Simulation summary

| crystal | case | theory | remark | result |
|---|---|---|---|---|
| ZrF4* → ZrF3* + F* on the Al-terminated D0₂₃ ZrAl3(110) surface | - | r2SCAN+rVV10//rev-vdW-DF2 | the same calculation in rev-vdW-DF2 missed its lab check | activation barrier from the adsorbed reactant 1.22 eV; energy of the transition state relative to the gas-phase reactant -1.36 eV |
| the reaction RuCl2(CO)3* → RuCl2(CO)2* + CO* on Al-terminated RuAl(100) precovered with 3.7 Cl per nm² | 1.07 nm² cell | RPBE//rev-vdW-DF2 | the search may have missed a lower arrangement of the layer | activation barrier from the adsorbed reactant 1.29 eV; energy of the transition state relative to the gas-phase reactant -0.96 eV; energy of the transition state less that on the clean surface, both relative to the gas 1.22 eV |
| Al(CH3)2Cl* → Al(CH3)Cl* + CH3* on the (110) face of CoAl, Al/Co-terminated, with 6.6 Cl nm⁻² preadsorbed | lateral cell area: 0.91 nm² | rev-vdW-DF2 | this method missed its lab check on clean surfaces' barriers; an adsorbed state may be short-lived; the program warned about an electronic state; the layer rearranges into a higher form than its reference, and a lower one may exist | activation barrier from the adsorbed reactant 0.29 eV |
| cyclo[CCCHCHCH](a) → CHCHCCCH(a) step on a CoSi2(110) slab with mixed Co–Si termination | - | RPBE//rev-vdW-DF2 | the surface itself rearranges; the barrier may be far too high, as the path may not begin at the reactant's lowest pose | activation barrier from the adsorbed reactant 2.04 eV |
| the reaction (CH3)3CNH2* → CH3C(CH2)(CH3)NH2* + H* on Mo(110) precovered with 1.8 CH2CHCHCH2 per nm² | 1.12 nm² cell | r2SCAN+rVV10//rev-vdW-DF2 | the same calculation in rev-vdW-DF2 missed its lab check on clean surfaces' barriers; the layer has a lower arrangement that the search missed | activation barrier from the adsorbed reactant 0.61 eV; energy of the transition state less that on the clean surface, both relative to the gas 0.17 eV |
| reaction Ir(CH2CHCHCH2)(Cp)* → Ir(Cp)* + CH2CHCHCH2* on Ir(211) precovered with 5.5 H per nm² | lateral cell area: 1.82 nm² | rev-vdW-DF2 | this method missed its lab check on clean surfaces' barriers | activation barrier from the adsorbed reactant 0.17 eV; energy of the transition state relative to the gas-phase reactant -3.15 eV; energy of the transition state less that on the clean surface, both relative to the gas 1.15 eV |
| elementary step CHNH2* + * → NH2* + CH* on Al-terminated NiAl(100) | - | rev-vdW-DF2 | this method missed its lab check | activation barrier from the adsorbed reactant 0.90 eV |
| reaction Ru(CH2CHCHCH2)(PhEt)* → Ru(PhEt)* + CH2CHCHCH2* on Ru(0001) precovered with 7.5 O per nm² | 1.59 nm² cell, PhEt: ethylbenzene | optB88-vdW//rev-vdW-DF2 | the same calculation in rev-vdW-DF2 missed its lab check on clean surfaces' barriers; an adsorbate's ring lies on the surface, and has nearly left its metal; an adsorbed state may be short-lived; the barrier may be far too high, as the path may not begin at the reactant's lowest pose; DFT didn't follow the whole path; the saddle is mainly another motion than the bond's breaking | activation barrier from the adsorbed reactant 2.07 eV |